Simulation summary

formula & space group & functional & result \\
\hline
Li8OS3 & I4/mmm & HSE & calculated VBM–CBM gap 4.25 eV \\
VNi12CuZn2 & P4/mmm & r²SCAN & formation energy ΔE$_{cp}$ relative to the most competing phases 18 meV per atom; energy of cohesion 4.33 eV atom⁻¹; N(E$_{F}$) 0.72 per eV per atom \\